Calculated properties

r²SCAN predicts that SrRh2Ga2 [P4/nmm] has a cell length a of 4.369 Å, a lattice parameter c of 9.948 Å, a volumetric mass density of 7.571 g/cm^3, an avg. NN distance rNN of 2.643 Å and a shortest interatomic contact of 2.492 Å. r²SCAN gives LiFePb2O6 [R3] a cell length a of 5.358 Å and a lattice parameter c of 13.83 Å. r²SCAN gives Cs4In2SeCl9 [I4/mmm] (middle pair) a cell length a of 10.66 Å, a lattice parameter c of 21.00 Å and a shortest Se···Se pair distance d_min of 5.269 Å. r²SCAN predicts that substitutional palladium on the platinum site in BaPtP2 [P2/m] (1 in 8) has a cell length a of 4.573 Å, a length of lattice vector b of 3.928 Å, a lattice parameter c of 5.278 Å, an average nearest-neighbor distance at the 4-coordinate dopant site of 2.412 Å and a volume change per atom of -0.099 %. r²SCAN predicts that La2ScPdO6 [C2/m] has a cell length a of 10.05 Å, a length of lattice vector b of 5.575 Å and a lattice parameter c of 5.655 Å. r²SCAN predicts that substitutional germanium on the indium site (site 2 of 2) in In2GaAl3As6 [P3m1] (1 in 8) has a cell length a of 4.108 Å, a lattice parameter c of 20.17 Å, an average nearest-neighbor distance at the 4-coordinate dopant site of 2.516 Å and a volume change per atom of -0.288 %. r²SCAN+D3(BJ) predicts that TiMoSe4 [Cm] has a cell length a of 12.77 Å, a length of lattice vector b of 3.364 Å, a lattice parameter c of 5.912 Å, a volumetric mass density of 6.093 g/cm^3, an avg. NN distance rNN of 2.528 Å and a β (conventional cell) of 99.39 degrees. r²SCAN gives substitutional sulfur on the phosphorus site (4-fold site) in orthorhombic WP2 (1 in 24) a cell length a of 3.185 Å, a length of lattice vector b of 11.17 Å, a lattice parameter c of 4.985 Å, an average distance from the dopant site to its nearest neighbor of 2.156 Å and a volume change per atom of -0.003 %. r²SCAN predicts that substitutional zinc on the gallium site (site 3 of 3) in Ga3AlAs4 [P21] (1 in 12) has a cell length a of 6.956 Å, a length of lattice vector b of 6.948 Å, a lattice parameter c of 6.952 Å, an average nearest-neighbor distance at the 4-coordinate dopant site of 2.482 Å and a volume change per atom of -0.502 %. r²SCAN predicts that Ca3Pd2Sn3 [P-1] has a cell length a of 4.653 Å, a length of lattice vector b of 5.279 Å and a lattice parameter c of 8.618 Å. HSE06 predicts that InAl2PSb2 [Cm] has a cell length a of 7.402 Å, a length of lattice vector b of 4.278 Å, a lattice parameter c of 10.59 Å, a volumetric mass density of 4.388 g/cm^3, an avg. NN distance rNN of 2.596 Å and an average nearest-neighbor distance around P (CN = 4) of 2.550 Å. r²SCAN predicts that substitutional gold on the molybdenum site in Mo2C [P-31m] (16.7% Au) has a cell length a of 5.211 Å, a lattice parameter c of 4.867 Å, an average nearest-neighbor distance at the 3-coordinate dopant site of 2.409 Å and a volume change per atom of 3.280 %. r²SCAN predicts that substitutional bromine on the iodine site (site 2 of 4) in CdI3 [C2] (1 in 36) has a cell length a of 13.14 Å, a length of lattice vector b of 6.921 Å, a lattice parameter c of 9.369 Å, an average nearest-neighbor distance at the 2-coordinate dopant site of 2.767 Å and a volume change per atom of -0.885 %. r²SCAN predicts that substitutional tungsten on the hafnium site (13-fold site) in Hf5Te4 [I4/m] (1 in 15) has a cell length a of 10.66 Å, a lattice parameter c of 3.781 Å, an average nearest-neighbor distance at the 13-coordinate dopant site of 3.188 Å and a volume change per atom of -1.373 %. r²SCAN gives K4Y2Sb2Se7I [Cm] (far pair) a cell length a of 15.01 Å, a length of lattice vector b of 17.08 Å, a lattice parameter c of 9.290 Å and a shortest I···I pair distance d_min of 6.191 Å. r²SCAN gives substitutional strontium on the barium site in BaO [P42/mnm] (1 in 16) a cell length a of 6.963 Å, a lattice parameter c of 4.418 Å, an average nearest-neighbor distance at the 4-coordinate dopant site of 2.438 Å and a volume change per atom of -1.101 %. r²SCAN gives CoCuAl [I4mm] a cell length a of 2.839 Å, a lattice parameter c of 8.610 Å, a volumetric mass density of 7.154 g/cm^3, an avg. NN distance rNN of 2.432 Å and an average nearest-neighbor distance around Co (CN = 8) of 2.445 Å. r²SCAN gives InGa3PSb3 [Amm2] a cell length a of 4.302 Å, a length of lattice vector b of 8.565 Å and a lattice parameter c of 12.16 Å. r²SCAN gives substitutional zinc on the manganese site (site 1 of 2) in RuMn3S6 [R-3] (1 in 9) (remark: not the ground state) a cell length a of 6.041 Å, a lattice parameter c of 16.37 Å, an average nearest-neighbor distance at the 6-coordinate dopant site of 2.469 Å and a volume change per atom of 0.173 %. r²SCAN predicts that KNaLi2S2 [P4mm] has a cell length a of 4.165 Å and a lattice parameter c of 6.852 Å. r²SCAN predicts that Mg3Ir2RhSn3 [P-62m] has a cell length a of 7.539 Å and a lattice parameter c of 3.268 Å. r²SCAN predicts that TiRuGe [Pnma] has a cell length a of 6.089 Å, a length of lattice vector b of 4.018 Å and a lattice parameter c of 7.400 Å. r²SCAN gives CaCuSn [P-62m] a cell length a of 7.413 Å, a lattice parameter c of 4.099 Å, a volumetric mass density of 5.677 g/cm^3, an avg. NN distance rNN of 2.865 Å and a shortest interatomic contact of 2.794 Å. GGA-PBEsol predicts that substitutional bismuth on the sulfur site (next to 5 Gd) in GdS2 [P21/c] (1 in 16) has a cell length a of 7.931 Å, a length of lattice vector b of 3.941 Å, a lattice parameter c of 7.849 Å, an average nearest-neighbor distance at the 5-coordinate dopant site of 3.035 Å and a volume change per atom of 3.583 %.